First-principles data

| Crystal | Space group | System | Method | Result |
|---|---|---|---|---|
| TmTa2B6 | P6/mmm, No. 191 | - | r2SCAN meta-GGA | formation energy -0.78 eV per atom |
| MoSe2 | P-6m2 | carriers: electrons | HSE06 with spin-orbit coupling where it matters, at 300 K | density-of-states mass of the electrons in HSE06 2.28 mₑ |
| CuBe4AlO6 | R-3m, No. 166 | - | r2SCAN+U | density 3.94 g/cm³; energy above competing phases 6 meV/atom |
| KNa3Ta2W2O12 | R-3m | - | r2SCAN meta-GGA | magnetic moment 0.00 μB per atom |
| Ir7Al | Fm-3m, No. 225 | - | r2SCAN meta-GGA | magnetic moment 0.00 μB per atom |
| NaAgIn2Se4 | P2/m, No. 10 | - | strained cells' stresses (r2SCAN+rVV10) | longitudinal modulus, as AMSET was given it 93 GPa |
| Hf2(BO4)(PO4) | I-4m2, No. 119 | - | r2SCAN meta-GGA | density 7.29 g/cm³; energy above competing phases 39 meV/atom; cohesive energy 6.89 eV/atom |
| Al6Sb4Te3 | R3, No. 146 | - | r2SCAN+rVV10 | density 4.38 g/cm³; energy above competing phases 15 meV/atom; cohesive energy 3.50 eV/atom |
| SnGeSe4 | P4_122, No. 91 | - | r2SCAN meta-GGA | bulk modulus 42 GPa |
| Sc3ZnH4 | P4/mmm, No. 123 | - | r2SCAN meta-GGA | density 3.73 g/cm³; energy above competing phases 6 meV/atom; cohesive energy 3.53 eV/atom; states at Fermi level 0.31 per eV per atom |
| NaLiYScSeS3 | R3m, No. 160 | (11-20) surface plane | r2SCAN meta-GGA | surface energy 0.67 J/m² |
| KZnCrO4F | P-1 | - | r2SCAN meta-GGA | lattice thermal conductivity in its best direction at 300 K by the Boltzmann equation in r2SCAN 2.05 W/(m K) |
| K3LiSi4 | Pnma | - | r2SCAN meta-GGA | formation energy -0.17 eV per atom |
| BiSbSe3S | Cm, No. 8 | temperature: 600, bands: hse06, carriers: electrons, doping: 19 | AMSET without the carriers' screening of phonons (r2SCAN's bands fitted to HSE06's, with spin-orbit coupling) | Seebeck coefficient with 10¹⁹ electrons per cm³ at 600 K by AMSET -410 μV/K; peak power factor with electrons at 600 K by AMSET 12.0 μW/(cm K²); peak power factor with electrons at 600 K by AMSET along the best axis 19.9 μW/(cm K²); ratio of the best axis's peak power factor with electrons at 600 K by AMSET to the worst axis's at that doping 3.5; peak figure of merit with electrons at 600 K for an assumed lattice 0.55 |
| ScCuGe | P-62m, No. 189 | - | r2SCAN meta-GGA | calculated band gap 0.00 eV |
| MnTiSiO5 | P-1 | - | derived from displacements and Berry phases for the dielectric response (r2SCAN+U) | lowest polar vibration 75 cm⁻¹ |